Calculated properties

formula & symmetry & case & functional & result \\
\hline
Zn$_3$BeTe$_4$ & #215 & - & r²SCAN and r²SCAN+rVV10 & largest Pockels coefficient 2.86 pm/V; largest n3r 59.7 pm/V; largest n3r over the permittivity along the field 6.07 pm/V; refractive index 2.754 \\
Sr2AgAuO4 & C2/m & electrons & HSE06 + SOC & Seebeck coefficient at 900 K (doping 1e+18 per cm³) -739 μV/K; Seebeck coefficient at 900 K (doping 1e+19 per cm³) -541 μV/K; Seebeck coefficient at 900 K (doping 1e+20 per cm³) -344 μV/K; Seebeck coefficient at 900 K (doping 1e+21 per cm³) -155 μV/K \\